DFT results

Task: estimate the rev-vdW-DF2 result for HNMe2 adsorbed on bare Pd(111) (coverage 0.95 per nm², intact).
Answer: d_min(N_ads-Pd_surf) 2.17 Å